Calculated properties

[r2SCAN+rVV10 on rescaled r2SCAN geometries] hexagonal Os (space group P6₃/mmc, No. 194), Nᵢ center, 1 bar N₂ atmosphere, in the absence of compound formation (remark: the same calculation in r2SCAN missed its lab check on heats of solution): common logarithm of the equilibrium N-to-host atom ratio in solid solution at 100 °C = -48.3, common logarithm of the equilibrium N-to-host atom ratio in solid solution at 400 °C = -28.8, common logarithm of the equilibrium N-to-host atom ratio in solid solution at 800 °C = -19.7
[r2SCAN molecular dynamics] Si(100)-(2×1), with one H on each dimer atom, after adding 5.1 HCl per nm², one impact of a neutral 25 eV Ar atom, polar angle 0°, aim 0.1 Å from highest Si, trajectory clearing Cl at 1.1 Å above the top by 1.65 Å and Si at the top by 0.10 Å, T_slab = 0 K (remark: one trajectory, not a mean): kinetic energy of the atoms remaining in or on the target in the last MD frame (588 fs) = 3.31 eV, ΔE_pot at end of run (588 fs) = 9.46 eV, dissipated energy E_diss from damping that mimics the surrounding solid (end of run, 588 fs) = 8.46 eV
[PBEsol] polar Pca2₁ Hf₀.₅Zr₀.₅O₂ containing Ho on 12.5% of cation sites together with compensating O-site vacancies on 3.12% of O sites, stress-free, Hf₁₄Zr₁₄Ho₄O₆₂ SQS supercell, one configuration (remark: not checked against measurements): lattice constant a = 5.247 Å, lattice constant b = 5.072 Å, c-axis length = 5.118 Å
[r2SCAN] single Co interstitial in H-free a-SiOC containing 9% C, charge 0 e, most stable site in each amorphous cell, cell-averaged (remark: the glass is a bond-switching model): Bader charge of Co = 0.73 e, net magnetic moment (spin) = 2.3 μ_B
[r2SCAN on HSE06 geometries] 4H-SiC (space group P63mc), Cl on C's site next to vanadium (V, which isn't a vacancy) on Si's site, 4H polytype, charge +1, spin 3/2, on the quasi-cubic site of C and the quasi-cubic site of Si, about Cs symmetry, nucleus: Si with 3 C at 1.83 to 1.84 Å, 1 Cl at 2.55 Å and 2 Si at 2.61 to 2.63 Å, 4.05 Å from the atom with the most spin (remark: the isotropic part lacks core polarization): isotropic part of the ²⁹Si hyperfine tensor = -51.8 MHz, anisotropic ²⁹Si hyperfine constant b (A∥ = a + 2b) = -17.1 MHz
[RPBE//rev-vdW-DF2] the reaction WF6* + H* → WF5* + HF* on W(110) (remark: an adsorbed state has a lower form, perhaps behind a barrier; only an estimate, as no saddle converged; further bonds break past the saddle): reaction barrier referenced to the separately adsorbed reactants = 0.65 eV
[ωB97M-V//r2SCAN+rVV10] GaMe3 adsorbed on α-cristobalite SiO2(101) with 4.9 Si-H per nm², associative (non-dissociative) adsorption at 0.61 nm⁻² (remark: not checked against measurements): adsorption energy (negative if bound) = -0.51 eV
[r2SCAN] melt-quenched amorphous InGaZnO₄ (quench rate 270 K/ps), O atom (neighbours Zn at 1.97 Å (which has 4 O), In at 2.18 Å (6 O), In at 2.21 Å (5 O), In at 2.27 Å (4 O); 2.56 Å from the defect) at an O vacancy with one H 3.7 Å away (charge 0; as H on metal; the missing O was bonded to 2 In and 1 Ga; the metals nearest to the vacant site are In at 2.0 Å, Zn at 2.2 Å, Zn at 2.6 Å, Zn at 2.7 Å and Ga at 2.9 Å) (remark: a learned potential made the glass; it may ionize in a larger cell): local s spin magnetization inside the PAW sphere = 0.015 electrons, p-electron spin moment of the atom within its PAW sphere = 0.072 electrons
[optB88-vdW//rev-vdW-DF2] loss of the acetylacetonate ligand from Ir(acac)(CO)₂* to give Ir(CO)₂* + acac* on Ir(211) bearing 7.7 preadsorbed O per nm², 1.82 nm² cell, acac: acetylacetonate (remark: the same calculation in rev-vdW-DF2 missed its lab check on clean surfaces' barriers; an adsorbed state may be short-lived; it may split as it lands): activation energy from the adsorbed reactant = 0.71 eV
[r2SCAN] hexagonal TaN (space group P6̄2m, No. 189), Cᵢ center, another low site, C takes a site of N and pushes that atom out, C next to 5 Ta, host N displaced off the lattice sites, 0.02 Å from the nearest ideal N site, displaced host atom 3.9 Å away: minimum C-Ta distance = 2.07 Å
[ωB97M-V/SMD//B3LYP-D4] the aqueous cleavage of the Ge-H bond of Ge(GeH3)3-H (a cluster model of germanium) by OH⁻ with N(CH3)4⁺, 3 further explicit waters, etchant at 1 mol/L, its parts already together, direct path with no adduct (remark: this method missed its lab check): ΔG(separated reactants → reactant complex) at 25 °C = 19.9 kJ/mol, relative Gibbs energy ΔG of the intermediate (bond cleaved, incoming group bound to the central atom, 25 °C, separated reactants as zero) = 111.3 kJ/mol, G(TS2) − G(separated reactants) for H transfer at 25 °C = 113.8 kJ/mol, free energy of the product complex with respect to the isolated reactants at 25 °C = 13.7 kJ/mol
[CCSD(T)//ωB97X-D3(BJ)] gas-phase DEA channel SnF₄(AsH₃) + e⁻ → SnF₃(AsH₃)⁻ (as loosely bound fragments) + F (remark: not checked against measurements): thermochemical threshold E_th(0 K) = 0.64 eV
[a mean-field microkinetic model on r2SCAN+rVV10//rev-vdW-DF2 (worse than guessing on published processes)] thermal ALD of CuAl on Al/Cu-terminated η2-CuAl(001) (axes b < c < a) from [CuI]3, then Al(CH3)2Cl, then H2, doses: 10 Pa for 2 s then 100 Pa for 10 s then 100 Pa for 10 s, with 5 s purges (remark: this model missed its lab check; growth may be false or begin too cold, as the functionals may put it too far downhill; growth from the precursor alone may be false; saturation is unsure, as dense layers rebuild the surface; no growth of CuAl): net areal density of Al atoms added per cycle at 100 °C = 0.00 atoms/nm², net areal density of Cu atoms added per cycle at 100 °C = 0.11 atoms/nm²
[ωB97M-V//ωB97X-D3(BJ)] reactant complex of the gas-phase protolysis Pt(acac)2 + H2O2 → Pt(acac)(OOH) + Hacac, singlet; Hacac: acetylacetone (enol), acac: acetylacetonate (remark: not checked against measurements): enthalpy change from the free reactants at 298 K = -33.9 kJ/mol
[rev-vdW-DF2//r2SCAN+rVV10] a-AlF₃, ligand transfer F* + TiCl4 → Cl* + TiFCl3, which hands Cl to a top Al atom (originally bonded to 5 F), in-plane supercell area: 1.39 nm2 (remark: r2SCAN+rVV10 missed its lab check on barriers; a lower path may exist; one site of one small amorphous model; the barrier may be largely the molecule's release from another site): intrinsic activation energy (relative to the adsorbed reactant) = 0.71 eV, TS energy relative to separated reactants = 0.06 eV, backward barrier from the adsorbed product state = 0.69 eV, overall activation barrier including product desorption (maximum energy increase from any state to a subsequent one) = 0.77 eV
[optB88-vdW//rev-vdW-DF2] Al-precovered Mo(110) (14.3 Al per nm²) with adsorbed MoOCl₃, periodic surface cell of 1.12 square nanometres (remark: the same calculation in rev-vdW-DF2 missed its lab check on clean surfaces; it may split as it lands): adsorption energy E_ads (negative = bound) = -3.51 eV
[r2SCAN] a-InGaZnO (In:Ga:Zn = 2:3:1), O atom (bonded to 2 Ga and 1 Zn; 2.69 Å from the defect) at an O vacancy holding one H (charge -1; as H on metal; the missing O was bonded to 1 In and 2 Ga; nearest metals Ga at 1.7 Å, In at 1.8 Å, Ga at 2.1 Å, Ga at 3.0 Å and Ga at 3.5 Å) (remark: such values missed their lab check; a learned potential made the glass; the structure isn't a minimum in HSE06; metals trap two of the electrons, and in HSE06 such forms are almost never as stable as charge +1; includes a lasting rearrangement of the glass): ¹⁷O quadrupolar coupling constant C_Q = 5.06 MHz, quadrupole asymmetry parameter η = 0.38
[r2SCAN+rVV10] zinc blende Al0.67Sc0.33N with Ca on 8.33% of the cation sites and Ti on 8.33% of the cation sites, stress-free, one quasi-random Al24Sc16Ti4Ca4N48 cell: mean Bader charge on Al atoms = 2.48 e, mean Bader charge on Sc atoms = 1.86 e, mean Bader charge on Ca atoms = 1.42 e, mean Bader charge on Ti atoms = 2.01 e, mean Bader charge on N atoms = -2.14 e
[DD-RSH-CAM] rutile MgF2 (space group P42/mnm), Br on F's site: nearest-neighbor Br-F distance (charge state +5) = 1.72 Å, off-center displacement of Br (charge state +5) = 1.42 Å, nearest-neighbor Br-F distance (charge state +4) = 1.77 Å, off-center displacement of Br (charge state +4) = 1.42 Å, nearest-neighbor Br-F distance (charge state +2) = 1.82 Å, off-center displacement of Br (charge state +2) = 2.13 Å
[transition-state theory on rev-vdW-DF2] isolated Ag atom adsorbed on diamond(111) capped by a full monolayer of H, one per top C atom (remark: the same calculation in r2SCAN+rVV10 missed its lab check on barriers; a barrier under about 0.01 eV isn't resolved; the prefactor is assumed, and may be tenfold off; only a scale, as the barrier is under 3 kT): jump rate per path along the easiest diffusion direction at 25 °C = 5.5e+12 s⁻¹, jump rate per path along the easiest diffusion direction at 100 °C = 7.1e+12 s⁻¹, jump rate per path along the easiest diffusion direction at 250 °C = 1e+13 s⁻¹, jump rate per path along the easiest diffusion direction at 400 °C = 1.3e+13 s⁻¹
[RPBE//r2SCAN+rVV10] GaN(10-10), with one NH2 on each top Ga and one H on each top N, etch step *Ga + *NH2 + HF(g) → *Ga-F + NH3(g) (HF turning NH2 into NH3; once the site has reacted with 1 HF), 0.99 nm² cell (remark: not checked against measurements; a barrierless path may exist; a higher saddle may lie on the way; a lower path may exist; the saddle covers only a later part of the step; the saddle covers only part of the step; the saddle may be that of another motion): backward barrier from the surface-bound products = 0.81 eV
[PBE0-D3(BJ)/SMD//B3LYP-D4 with no outer waters] aqueous conversion of [Mg(C6H5O7)(OH)(H2O)2]²⁻ (octahedral, singlet, ligand bound by 1 alcohol OH and 2 carboxyl O, protonated at coordinated alcohol O) to [Mg(C6H5O7)(OH)(H2O)]²⁻ (trigonal bipyramidal, singlet, ligand bound by 1 alcohol OH and 2 carboxyl O, protonated at coordinated alcohol O), balanced by liquid water; ligand, in any protonation state: citrate (remark: not checked against measurements): Gibbs energy change under standard-state conditions at 25 °C = 3.0 kJ/mol
[HSE06 ΔSCF on r2SCAN+rVV10 geometries] bare In0.5Ga0.5As(110), O atom (bonded to C, and to Ga of the surface; accepting an H bond from O) of intact adsorbed hexafluoroacetylacetone (enol), coverage 0.69 per nm² (remark: its lab check passed, but had no case like this; the alloy is an ordered stand-in): O 1s core-level binding energy (CLBE, from the surface's pre-adsorption vacuum level, aligned to one measured peak) = 536.18 eV
[PBE0-D4//rev-vdW-DF2] solid Re(C5H4NO)(CO)4 (C5H4NO has SMILES [O-]C=C1C=CC=N1), molecular crystal, space group P21/c, Z = 4 in the primitive cell (remark: the same calculation in rev-vdW-DF2 missed its lab check on differences between like compounds; a free molecule wasn't fully relaxed): electronic sublimation energy (no vibrational corrections) = 95.9 kJ/mol, molar sublimation enthalpy Δ_subH_m(298 K) = 90.9 kJ/mol, D4 London dispersion contribution to the sublimation energy (no vibrations) = 104.9 kJ/mol
[r2SCAN] interstitial Y in amorphous SiOCN containing 11% H, charge +3 e, most stable site in each amorphous cell, cell-averaged (remark: this method missed its lab check; the glass is a bond-switching model): nearest-neighbor distance of Y = 2.20 Å
[RPBE//r2SCAN+rVV10] bare monoclinic ZrO2(001), etch step CHF3(g) → CF2 (near the surface, with no covalent bond to it) + F (on 2 Zr) + H (on 1 O) (CHF3 breaking its C-F bond), 1.07 nm² cell (remark: not checked against measurements; other bonds change too; the surface is metastable, as it has a lower form): intrinsic activation energy (relative to the adsorbed reactant) = 0.86 eV, TS energy relative to separated reactants = 1.00 eV, reverse barrier = 0.59 eV, overall activation energy, taken as the largest climb from any state to a later one = 1.00 eV
[r2SCAN] wurtzite AlN (space group P63mc), C on N's site next to a vacancy of Al, net spin 1 μB at charge +1 and 0 μB at charge 0, in a metastable form at charge +1 (remark: it has rearranged away from the named sites; one charge is never the lowest (negative U); the same atoms are lower as another defect; such values missed their lab check): 0 K emission peak width (FWHM) for capture of a CBM electron by the +1 charge state = 0.56 eV, FWHM at 0 K of the luminescence from hole capture by a centre of charge 0 = 0.45 eV
[RPBE on r2SCAN geometries] IrAl (space group Pm-3m), Fe migration by the vacancy mechanism, on Ir's site, paired with a vacancy of Ir (remark: not checked against measurements; an upper bound; activation energies built on it missed their lab check): migration barrier in all three dimensions = 4.33 eV, highest transition-state energy among the impurity hops, referenced to the ground-state impurity–vacancy complex = 3.06 eV
[r2SCAN] single-layer Ga₂Se₃ with an α-In₂Se₃-type structure, at -4% biaxial strain, in a form with both metals fourfold, on the polar form's lattice (remark: not checked against measurements): energy relative to the polar phase = 87.54 meV per 5-atom cell
[r2SCAN] a-InGaZnO (In:Ga:Zn = 3:1:1), O atom (bonded to 2 In, 1 Ga and 1 Zn; 2.86 Å from the defect) at an O vacancy holding two H (charge 0; as two H on metals; the missing O was bonded to 1 In and 2 Ga; nearest metals Ga at 2.0 Å, Ga at 2.2 Å, In at 2.7 Å, In at 3.4 Å and In at 3.6 Å) (remark: not checked against measurements; a learned potential made the glass; with the core hole its sign may differ): initial-state contribution to the O 1s binding energy shift from the average over O atoms in the defect-free film = -0.20 eV, initial-state chemical shift of the O 1s XPS binding energy from the same atom's defect-free value = 0.18 eV
[HSE06] α-Al₂O₃, (Si_Al + Si_Al) complex, charge -1, spin 1/2, about C3 symmetry, nucleus: Al with 6 O at 1.89 to 1.97 Å, 2.85 Å from the atom with the most spin (remark: this charge is never the stable one): ²⁷Al quadrupolar coupling constant = 1.14 MHz, η = 0.00, N↑ − N↓ in the atom's Voronoi cell = 0.047 electrons, atomic p spin population ρ_p (PAW sphere) = 0.004 electrons, d contribution to the site's PAW-sphere spin magnetisation = 0.006 electrons
[RPBE at r2SCAN's lattice] cubic GaAs, (Si_Ga + Zn_Ga) complex, charge 0, Cs symmetry, local vibrational mode: the highest of 3: vibrational wavenumber in the harmonic approximation using a cell with 64 sites and a single k point = 388 cm-1